Computed values

compound  space group  case  theory  near-Fermi-level density of states (DOS, window half-width ≈ 0.2 eV) [states/eV per atom]  mean Fermi speed [10⁵ m/s]  spin polarization near EF [%]  maximum spin magnetic moment on a single atom [Bohr magnetons]  strain energy [meV atom⁻¹]  average in-plane normal stress (+ tensile, − compressive) [GPa]
MgFeO2  R-3m  -1.6% biaxial strain in the (0001) plane  DFT (PBEsol)  0.363  2.084  -100  3.484  5.222  -5.265